Computed values

crystal & space group & method & net magnetization [μB/atom] \\
\hline
ZnHf(CN2)3 & P-6c2 & r²SCAN & 0.00 \\